Crystal & Functional & Remark & Calculated dielectric film band gap (E$_g$) [eV] \\
\hline
a-Zr$_{0.8}$Hf$_{0.2}$O$_2$/4H-SiC insulator-semiconductor interface & dielectric-dependent PBE0 & a learned potential made the glass & 5.525 \\
a-Ta$_{0.5}$Y$_{0.5}$O$_{1.45}$N$_{0.36}$/4H-SiC insulator-semiconductor interface & dielectric-dependent PBE0 & a learned potential made the glass & 4.650 \\
a-B$_{0.7}$La$_{0.3}$O$_{1.5}$/WSe$_2$ monolayer insulator-semiconductor interface & dielectric-dependent PBE0 & a learned potential made the glass; this method failed its lab check & 7.595 \\
a-Sc$_{0.7}$La$_{0.3}$O$_{1.5}$/WS$_2$ monolayer insulator-semiconductor interface & dielectric-dependent PBE0 & a learned potential made the glass; this method failed its lab check & 5.739 \\
a-Ta$_{0.9}$Al$_{0.1}$O$_{2.4}$/GaN insulator-semiconductor interface & dielectric-dependent PBE0 & a learned potential made the glass & 5.748 \\
a-SiSnO$_4$/GaN insulator-semiconductor interface & dielectric-dependent PBE0 & a learned potential made the glass & 5.558 \\
a-Si$_3$N$_4$/InGaAs$_2$ insulator-semiconductor interface & dielectric-dependent PBE0 & a learned potential made the glass; this method failed its lab check & 4.655 \\
a-AlO$_{1.09}$N$_{0.27}$/Ge insulator-semiconductor interface & dielectric-dependent PBE0 & a learned potential made the glass; this method failed its lab check & 5.923 \\
a-Al$_2$O$_3$/Si$_3$Ge insulator-semiconductor interface & dielectric-dependent PBE0 & a learned potential made the glass; this method failed its lab check & 7.250 \\
a-Sc$_{0.7}$Hf$_{0.3}$O$_{1.65}$/GaN insulator-semiconductor interface & dielectric-dependent PBE0 & a learned potential made the glass & 5.965 \\
a-Si$_{0.8}$Hf$_{0.2}$O$_{1.45}$N$_{0.36}$/GaN insulator-semiconductor interface & dielectric-dependent PBE0 & a learned potential made the glass & 6.853 \\
a-SiO$_{1.45}$N$_{0.36}$/InGaSb$_2$ insulator-semiconductor interface & dielectric-dependent PBE0 & a learned potential made the glass; this method failed its lab check & 7.395 \\
a-Hf$_{0.6}$Ti$_{0.4}$O$_{1.45}$N$_{0.36}$/MoS$_2$ monolayer insulator-semiconductor interface & dielectric-dependent PBE0 & a learned potential made the glass; this method failed its lab check & 4.027 \\
a-Al$_2$O$_3$/Ge insulator-semiconductor interface & dielectric-dependent PBE0 & a learned potential made the glass; this method failed its lab check & 7.250 \\
amorphous Ca0.8Si0.2O1.2 on Si & dielectric-dependent PBE0 & a learned potential made the glass; this method failed its lab check & 5.913 \\
a-Ho$_{0.9}$Ti$_{0.1}$O$_{1.55}$/Ge insulator-semiconductor interface & dielectric-dependent PBE0 & a learned potential made the glass; this method failed its lab check; 4f levels left out & 5.757 \\
a-Zn$_{0.6}$Ti$_{0.4}$O$_{1.4}$/4H-SiC insulator-semiconductor interface & dielectric-dependent PBE0 & a learned potential made the glass & 4.801 \\
a-In$_{0.7}$Ca$_{0.3}$O$_{1.35}$/4H-SiC insulator-semiconductor interface & dielectric-dependent PBE0 & a learned potential made the glass & 3.157 \\
a-Ca$_{0.8}$Al$_{0.2}$O$_{1.1}$/GaN insulator-semiconductor interface & dielectric-dependent PBE0 & a learned potential made the glass & 5.477 \\
a-HfSiO$_4$/MoS$_2$ monolayer insulator-semiconductor interface & dielectric-dependent PBE0 & a learned potential made the glass; this method failed its lab check & 7.560 \\
a-La$_{0.9}$Si$_{0.1}$O$_{1.55}$/Si$_3$Ge insulator-semiconductor interface & dielectric-dependent PBE0 & a learned potential made the glass; this method failed its lab check & 5.441 \\
a-Mg$_{0.8}$Si$_{0.2}$O$_{1.2}$/GaN insulator-semiconductor interface & dielectric-dependent PBE0 & a learned potential made the glass & 6.613 \\
a-Si$_3$N$_4$/InAlAs$_2$ insulator-semiconductor interface & dielectric-dependent PBE0 & a learned potential made the glass; this method failed its lab check & 4.655 \\
a-Al$_{0.7}$Zr$_{0.3}$O$_{1.2}$N$_{0.3}$/4H-SiC insulator-semiconductor interface & dielectric-dependent PBE0 & a learned potential made the glass & 5.180 \\
a-GaScO$_3$/GaN insulator-semiconductor interface & dielectric-dependent PBE0 & a learned potential made the glass & 5.432 \\
amorphous Ta0.7B0.3O2.2 on 4H-SiC & dielectric-dependent PBE0 & a learned potential made the glass & 6.003 \\
a-Mg$_{0.9}$Ge$_{0.1}$O$_{0.67}$N$_{0.29}$/4H-SiC insulator-semiconductor interface & dielectric-dependent PBE0 & a learned potential made the glass & 3.730 \\
a-Al$_{0.5}$Ti$_{0.5}$O$_{1.5}$N$_{0.17}$/WSe$_2$ monolayer insulator-semiconductor interface & dielectric-dependent PBE0 & a learned potential made the glass; this method failed its lab check & 4.870 \\
a-Hf$_{0.6}$Ti$_{0.4}$O$_2$/Si insulator-semiconductor interface & dielectric-dependent PBE0 & a learned potential made the glass; this method failed its lab check & 5.332 \\
a-Mg$_{0.6}$P$_{0.4}$O$_{1.6}$/GaN insulator-semiconductor interface & dielectric-dependent PBE0 & a learned potential made the glass & 8.401 \\
amorphous AlBO3 on InGaP2 & dielectric-dependent PBE0 & a learned potential made the glass; this method failed its lab check & 8.479 \\
a-Y$_{0.7}$Ga$_{0.3}$O$_{0.91}$N$_{0.39}$/4H-SiC insulator-semiconductor interface & dielectric-dependent PBE0 & a learned potential made the glass & 3.938 \\